Calculated properties

Ge3N8Si3 (C2, #5), -0.5% uniaxial strain along [100] | DFT-PBE | longest Ge bond length in the first coordination shell 1.881 Å | average strain perpendicular to the loading direction 0.123 %
GePt2Si (Pmma, #51), -1.5% biaxial strain in the (001) plane | DFT-PBE | longest Ge bond length in the first coordination shell 2.593 Å | ε_⊥ (normal to the (001) plane) 1.222 %
Si2CGe (Cm), +2% biaxial strain in the (010) plane | DFT-PBEsol | longest Ge bond length in the first coordination shell 2.436 Å | ε_⊥ (normal to the (010) plane) -1.878 %
Ti2SiGeO8 (Immm) | DFT (r2SCAN) | longest Ge bond length in the first coordination shell 1.906 Å
nickel digermanide (Cmce, #64), -2% biaxial strain in the (001) plane | DFT (r2SCAN) | longest Ge bond length in the first coordination shell 3.100 Å | ε_⊥ (normal to the (001) plane) 1.450 %
GeNiPdSi (Pm, #6), at 9 GPa | DFT (r2SCAN) | longest Ge bond length in the first coordination shell 2.743 Å | ΔV/V_0 -4.983 %
GeO8SiSn2 (Cmmm, #65), +2.4% uniaxial strain along [001] | DFT-PBEsol | longest Ge bond length in the first coordination shell 1.991 Å | average strain perpendicular to the loading direction -0.784 %
Ge5Pb (C2/m, #12), -1.5% uniaxial strain along [100] | DFT-PBE | longest Ge bond length in the first coordination shell 2.717 Å | average strain perpendicular to the loading direction 0.375 %